At the PET-OMat-S (machine-learned potential) level, Ru2MnAs [#225] shows a formation energy of -0.11 eV/atom.

According to WC, Zn2Cd3Te3Se2 [#8] has a formation energy of -0.39 eV/atom.

At the r2SCAN level, Co8RhTi3 [#10] (remark: doubtful) shows a formation energy of -0.25 eV/atom.

According to PET-OMat-S (machine-learned potential), GaRb4I5 [#79] has a formation energy of -1.37 eV/atom.

According to SOGGA11, Sc3Co2RhPt6 [C2/m] has a formation energy of -0.83 eV/atom.

At the r2SCAN level, PdCo6Fe [#156] shows a formation energy of 0.05 eV/atom.

According to MACE-MPA-0 (machine-learned potential), RbK3Sn2I12 [P1] has a formation energy of -1.03 eV/atom.

At the LDA level, ZnCd2MgTe4 [#111] (remark: doubtful: it includes the strain energy of another functional's geometry) shows a formation energy of -0.46 eV/atom.

At the PET-OMat-S (machine-learned potential) level, Mo2TiZrC4 [#12] shows a formation energy of -0.48 eV/atom.

According to r2SCAN+rVV10, NiYGe2 [#63] (remark: doubtful: it includes the strain energy of another functional's geometry) has a formation energy of -0.78 eV/atom.

At the PET-OMAD-S (machine-learned potential) level, Al2Cu2Ca [#129] shows a formation energy of -0.26 eV/atom.

According to PET-OMat-S (machine-learned potential), Al12Si [#204] has a formation energy of 0.09 eV/atom.

According to BLYP, Cd3S2Te [#15] (remark: doubtful: it includes the strain energy of another functional's geometry) has a formation energy of -0.40 eV/atom.

According to HSE06, Co16MoFe [#12] (remark: doubtful: it includes the strain energy of another functional's geometry) has a formation energy of -0.01 eV/atom.

At the PBEsol level, SnGe6S5Te2 [#44] shows a formation energy of -0.19 eV/atom.

At the rSCAN level, CoAgCs2I2Cl4 [#12] (remark: doubtful: it includes the strain energy of another functional's geometry) shows a formation energy of -1.24 eV/atom.

According to r2SCAN+rVV10, RhFeTi4 [#123] has a formation energy of -0.38 eV/atom.

According to r2SCAN+D4, HgCd2O3 [#166] has a formation energy of -1.01 eV/atom.

At the mBEEF level, AlGa2NAs2 [#8] (remark: doubtful: it includes the strain energy of another functional's geometry) shows a formation energy of -0.44 eV/atom.

At the r2SCAN level, Fe3MnScLuC4 [#5] shows a formation energy of -0.21 eV/atom.

At the PET-OMAD-S (machine-learned potential) level, TaWMo2 [Immm] shows a formation energy of -0.08 eV/atom.

According to PBEsol, Pt2V3Ta3 [#155] has a formation energy of -0.41 eV/atom.

At the r2SCAN+SOC level, LaAu4 [I4/mmm] shows a formation energy of -0.63 eV/atom.

According to PBEsol, CuAu2Sc3 [#164] has a formation energy of -0.64 eV/atom.

At the SOGGA level, Ag4Cu [Cmcm] (remark: doubtful: it includes the strain energy of another functional's geometry) shows a formation energy of 0.07 eV/atom.

At the HSE06 level, Ag7Pd2Ba3 [#166] (remark: doubtful: it includes the strain energy of another functional's geometry) shows a formation energy of -0.25 eV/atom.

At the r2SCAN level, Mg3Y2Au2 [Cmmm] shows a formation energy of -0.53 eV/atom.

At the r2SCAN level, PbIn2HgI3Cl [#8] shows a formation energy of -0.74 eV/atom.

At the LDA level, SrBiO2Br [P21/m] (remark: doubtful: it includes the strain energy of another functional's geometry) shows a formation energy of -2.25 eV/atom.

At the BEEF-vdW level, Pt4Co5Fe [#38] (remark: doubtful: it includes the strain energy of another functional's geometry) shows a formation energy of 0.03 eV/atom.

At the LDA level, SnSi5C2 [Pmm2] (remark: doubtful: it includes the strain energy of another functional's geometry) shows a formation energy of 0.45 eV/atom.

At the PBEsol level, Zn5MgS3Se3 [#8] shows a formation energy of -0.83 eV/atom.